First-principles data

Q: What does DD-PBE0 on HSE06 geometries give for interstitial Nb in diamond cubic Si [Fd-3m] (charge +2, spin 3/2, about Td symmetry, nucleus: Si with 4 Si at 2.34 to 2.44 Å and 1 Nb at 2.49 Å, 2.49 Å from the atom with the most spin, mean of 4 alike) (remark: sensitive to the k-mesh)?
A: The spin density integrated over the atom's Voronoi cell is 0.073 electrons.

Task: estimate the PBEsol on HSE06 geometries result for Cu on Hf's site in monoclinic HfO2 [P21/c] (charge 0, spin 1/2, about C1 symmetry, nucleus: Cu with 4 O at 1.81 to 1.89 Å, part of the defect, 3.06 Å from the atom with the most spin) (remark: a lower, rearranged state exists).
Answer: spin density integrated over the atom's Voronoi cell 0.004 electrons

Q: What does PBEsol on HSE06 geometries give for a C substitutional on Si (C_Si) in beta-silicon nitride (charge -1, spin 1/2, about C1 symmetry, nucleus: Si with 4 N at 1.72 to 1.74 Å, 2.52 Å from the atom with the most spin) (remark: this charge is never the stable one)?
A: The spin density integrated over the atom's Voronoi cell is 0.039 electrons.

Q: What does HSE give for a N-on-O antisite defect (N_O) in sinoite (disilicon dinitride oxide) (charge 0, spin 1/2, about Cs symmetry, nucleus: Si with 4 N at 1.70 to 1.72 Å, 1.7 Å from the atom with the most spin, mean of 2 alike)?
A: The spin density integrated over the atom's Voronoi cell is 0.002 electrons, the Ns↑ − Ns↓ in the atom's PAW sphere is -0.004 electrons, the l = 1 component of the spin population in the atom's PAW sphere is -0.009 electrons and the integrated d spin density inside the atomic PAW sphere is 0.007 electrons.

Task: estimate the DD-PBE0 on HSE06 geometries result for an oxygen divacancy (v_O–v_O) in α-quartz silica (charge -1, spin 1/2, about C2 symmetry, nucleus: Si with 3 O at 1.66 to 1.68 Å and 1 Si at 2.53 Å, 2.53 Å from the atom with the most spin, mean of 2 alike).
Answer: spin density integrated over the atom's Voronoi cell 0.207 electrons

Task: estimate the PBEsol on HSE06 geometries result for interstitial H next to interstitial H in monoclinic ZrO2 [P21/c] (charge -1, spin 1/2, about C1 symmetry, nucleus: Zr with 7 O at 2.08 to 2.26 Å, 3.24 Å from the atom with the most spin) (remark: this charge is never the stable one).
Answer: spin density integrated over the atom's Voronoi cell 0.124 electrons

Task: estimate the DD-PBE0 on HSE06 geometries result for a C–B defect pair (C_i–B_C) in 4H-silicon carbide [P63mc] (4H polytype, charge 0, spin 1/2, on the quasi-cubic site of C, about Cs symmetry, nucleus: Si with 4 C at 1.91 to 1.94 Å, 2.49 Å from the atom with the most spin) (remark: this charge is never the stable one).
Answer: spin density integrated over the atom's Voronoi cell 0.034 electrons

Q: What does r2SCAN on HSE06 geometries give for a N substitutional on Si (N_Si) in zinc-blende GeSi (an ordered alloy, charge 0, spin 1/2, about Td symmetry, nucleus: Ge with 4 Si at 2.40 to 2.43 Å, 4.1 Å from the atom with the most spin, mean of 12 alike)?
A: The spin density integrated over the atom's Voronoi cell is 0.011 electrons.

Task: estimate the PBEsol on HSE06 geometries result for a Ti substitutional on Hf (Ti_Hf) in HZO (HfZrO4) [Pc] (polar orthorhombic phase, Hf and Zr in alternate (001) planes, charge -2, spin 1, about C1 symmetry, nucleus: Ti with 7 O at 2.15 to 2.41 Å, part of the defect and with the most spin).
Answer: spin density integrated over the atom's Voronoi cell 1.390 electrons

Q: What does HSE give for O on As's site next to a vacancy of Ga in zinc-blende GaAs [F-43m] (charge -1, spin 1/2, about Cs symmetry, nucleus: Ga with 4 As at 2.44 to 2.47 Å, 2.44 Å from the atom with the most spin, mean of 2 alike)?
A: The spin density integrated over the atom's Voronoi cell is 0.007 electrons, the Ns↑ − Ns↓ in the atom's PAW sphere is -0.002 electrons and the integrated d spin density inside the atomic PAW sphere is 0.004 electrons.